First-principles data

calcium ruthenium platinum silicide CaRuPtSi$_{2}$ [I-4m2] by optB86b-vdW → heat of formation -0.86 eV atom⁻¹
InTaSe4 [P2/c] by vdW-DF3-opt1 → heat of formation -0.50 eV atom⁻¹
Ga$_{2}$ZnSe$_{3}$S [Cm] by GGA-PBEsol → heat of formation -0.65 eV atom⁻¹
cobalt silver tin telluride CoAg$_{2}$SnTe$_{4}$ [I-42m] by SevenNet-l3i5 (machine-learned potential) (remark: not the ground state) → heat of formation -0.06 eV atom⁻¹